Calculated properties

We ran DFT-r2SCAN on a thin film exposing the (100) face of intermetallic Au3CuIn (~8 Å thick, indexed on the ordered crystal's axes, outermost In replaced by Ag) and found that its work function Φ is 4.77 eV.
When Pb substituting for Sn in Ba3Sn2O7 [I4/mmm] (1 in 4) is calculated with GW (G₀W₀@r2SCAN), the calculated max. energy gap near E_F is 2.644 eV and the calculated energy gap between occupied and unoccupied states is 2.644 eV.
When a (11-20)-oriented surface of TaNb2VN4 (tantalum niobium vanadium nitride) [No. 187] (7.2 Å thick) is calculated with DFT-r2SCAN (remark: doubtful), the magnetization M is 0.04 Bohr magnetons per atom.
We ran optB86b-vdW on Hf substituting for V in V4Cr3Ir [P4/mmm] (1 in 16) and found that its electronic density of states near the Fermi level (within about 0.4 eV) is 0.662 states/eV per atom.
We ran HISS on a (11-20)-oriented surface of La2FePdO6 (lanthanum iron palladium oxide) [No. 148] (11.3 Å thick) (remark: not the ground state) and found that its ionization potential is 5.69 eV.
When Cu4GaGe (copper gallium germanide) [No. 12] is calculated with MS0, the electronic density of states near the Fermi level (within about 0.4 eV) is 0.221 states/eV per atom.
We ran SG4 on Cu2ZnGeTe4 [No. 5] and found that its V/N is 26.5 Å³/atom.
When Na_Sr (next to 6 Au and 12 Pd) in intermetallic Sr2Pd5Au5 [No. 47] (1 out of 4) is calculated with DFT-r2SCAN, the electronic density of states near the Fermi level (within about 0.4 eV) is 0.467 states/eV per atom.
We ran DFT (LDA) on intermetallic Ca3Mg2Al [No. 123] (remark: doubtful: it includes the strain energy of another functional's geometry) and found that its ΔH_f is -0.14 eV per atom.
We ran DFT-r2SCAN on the (100) surface of AuCuZn2 [Pmmn] (8.8 Å film) (remark: doubtful) and found that its electronic density of states near the Fermi level (within about 0.2 eV) is 0.375 states/eV per atom.
When intermetallic Mg4AgCu [No. 97] is calculated with r2SCAN+rVV10, the electronic density of states near the Fermi level (within about 0.2 eV) is 0.310 states/eV per atom.
We ran DFT-r2SCAN on a (010)-oriented surface of ordered Cs0.4Li0.6Br [No. 12] (6.5 Å thick) and found that its ionization potential is 5.88 eV.
When the (100) surface of Hf2Nb3TiC6 [C2/m] (14.3 Å film) is calculated with DFT-r2SCAN (remark: doubtful), the electronic density of states near the Fermi level (within about 0.2 eV) is 0.340 states/eV per atom.
We ran SOGGA11 on intermetallic Sr4Pt2Pd [No. 166] and found that its V/N is 30.6 Å³/atom.
When intermetallic Fe4Pt3Pd [No. 2] is calculated with DFT-HSE06, the electronic density of states near the Fermi level (within about 0.4 eV) is 0.314 states/eV per atom, the spin polarization P close to the Fermi level is -40.26 % and the maximum local spin moment is 3.596 Bohr magnetons.
When intermetallic Y3Pd4Ga4 [No. 12] is calculated with DFT-r2SCAN, the lattice parameter along the a axis is 8.184 Å, the lattice parameter b is 14.20 Å and the c lattice constant is 4.158 Å.
We ran DFT-r2SCAN on a 2D form of RhTeBr and found that its ionization potential is 6.03 eV.
When Zr substituting for Am in RbAmCO5 [P63/mmc] (16.7% Zr) is calculated with DFT-r2SCAN, the total spin moment per cell is 19 Bohr magnetons and the maximum local spin moment is 3.384 Bohr magnetons.
We ran TM on a (001)-oriented surface of MgS2 (magnesium sulfide) [No. 205] (12.1 Å thick) and found that its electron affinity (EA) is 2.95 eV.
When KNaLiLaI6 [No. 146] is calculated with DFT-r2SCAN, the V/N is 41.7 Å³/atom.
When V8O19Br [Cm] is calculated with r2SCANh, the calculated max. energy gap near E_F is 1.775 eV, the calculated energy gap between occupied and unoccupied states is 0.618 eV and the maximum local spin moment is 0.524 Bohr magnetons.
We ran rVV10 on CaGeSeO6 [P312] and found that its calculated minimum direct band gap is 3.258 eV.
When Sb substituting for Mo in W3MoSe4Te4 [P-6m2] (1 in 4) is calculated with DFT-r2SCAN (remark: doubtful), the total spin moment per cell is 0.129 Bohr magnetons and the maximum local spin moment is 0.038 Bohr magnetons.
When Zr_Co in full-Heusler MnCo2Al (1 out of 16) is calculated with DFT-r2SCAN (remark: doubtful: two programs disagree under PBEsol), the electronic density of states near the Fermi level (within about 0.4 eV) is 0.640 states/eV per atom.